When the reaction AsH3(g) → AsH2* + H* (dissociative adsorption; AsH2 goes to the Ga atom and H to the As atom) at two top atoms that face each other across a trough (bare Ga and bare As) on clean (110) face of GaAs (1.35 nm² cell) is calculated with HSE06-D3(BJ)//r²SCAN+rVV10 (remark: r2SCAN+rVV10 missed its lab check on barriers), the activation barrier (from the adsorbed state) is 0.46 eV, the transition-state energy (relative to the separated reactants) is -0.38 eV and the reverse barrier is 0.24 eV. When LaCu2Si2 (I4/mmm) is calculated with DFT (PBEsol), the lattice constant a is 4.1073 Å and the lattice constant c is 9.8252 Å. When it is measured, a = 4.152, c = 9.932 Å (ThCr2Si2 type, powder, 300 K, X-ray diffraction). We ran HSE06 on r²SCAN geometries on an H atom (neighbours Ga at 1.59 Å (which has 3 O), In at 1.95 Å (5 O); nearest O at 2.66 and 2.66 Å) at an O vacancy holding one H (charge -1; as H on metal; the missing O was bonded to 1 In and 2 Ga; nearest metals Ga at 1.9 Å, In at 2.0 Å, Ga at 2.5 Å, Zn at 2.7 Å and In at 3.1 Å) in amorphous indium gallium zinc oxide with an atomic ratio of In:Ga:Zn = 1:2:1 (remark: such values missed their lab check, which had only other elements; a learned potential made the glass; metals trap two of the electrons, and in HSE06 such forms are almost never as stable as charge +1; includes a lasting rearrangement of the glass) and found that its quadrupole coupling C_Q of ²H is 0.089 MHz and its field-gradient asymmetry η is 0.18. When the band of the antisymmetric Hf-N stretch of N bonded to two C and Hf (mixed with the rock of CH3 bonded to N; symmetric N-C stretch of CH3 bonded to N; one mode per cell) at the reacting site after the step O-H* + Hf(NMe2)4 → O-Hf(NMe2)3* + HNMe2 on fully passivated Ge(100)-2×1 with one OH on each dimer atom along one side of the row and one H on each along the other (1.3 nm² cell) is calculated with r²SCAN+rVV10 (remark: the product may have lower forms), the mean length of the stretching bonds is 2.019 Å, the Cartesian force constant between the bond's two atoms (along the bond) is 19.6 eV/Å² and the share of the named motion in the band is 50 %. When the reaction N-H* + ZrCl4 → N-ZrCl3* + HCl (first ligand exchange) on TiN(111) terminated by a full NH layer at the next N lattice sites (0.93 nm² cell) is calculated with r²SCAN+rVV10 (remark: this method missed its lab check on barriers), the activation barrier (from the adsorbed state) is 0.52 eV, the transition-state energy (relative to the separated reactants) is -1.13 eV, the reverse barrier (from the adsorbed products) is 0.45 eV and the overall barrier (largest rise from any state to a later one, desorption included) is 0.52 eV. We ran HSE06 hybrid DFT on a complex of a Ga dopant on a Mg site and a Na dopant on a Mg site (GaMg–NaMg) in MgO (Fm-3m) (in its lowest form at each charge) (remark: the pair may not be bound; not checked against measurements) and found that its lowest principal value of the elastic dipole (positive if it expands the crystal) (charge -2, Fermi level at the valence band top) is 20.9 eV, its middle principal value of the elastic dipole (positive if it expands the crystal) (charge -2, Fermi level at the valence band top) is 22.6 eV and its highest principal value of the elastic dipole (positive if it expands the crystal) (charge -2, Fermi level at the valence band top) is 24.3 eV. We ran TASK on r²SCAN geometries on S-doped cubic BN (F-43m) with 6.25% of the N sites substituted (5.3×10²¹ cm⁻³) (periodic array of neutral dopants, at the undoped r2SCAN lattice, no spin-orbit coupling) (remark: the same calculation in HSE06 missed its lab check; the Fermi level is uncertain) and found that its Fermi level above the valence band edge is 5.954 eV. We ran r²SCAN+rVV10 on a Hf atom (in C6H16HfN2; bonded to 2 N, and to 3 O of the surface) of the adsorbed product of the step O-H* + O-Hf(NEtMe)3* → (O)2Hf(NEtMe)2* + HNEtMe (earlier: Hf(NEtMe)4 binds at O-H and loses NEtMe as HNEtMe) on a-HfO2 (6.7 OH/nm²) (coverage 0.84 per nm²) (remark: one small patch, and a learned potential made the glass; the product may have lower forms) and found that its bond length Hf-N is 2.05 Å, its shortest bond length Hf-O (to the surface) is 1.98 Å, its longest bond length Hf-O (to the surface) is 2.21 Å and its height above the adsorbate-free surface's top heavy atom is -0.4 Å.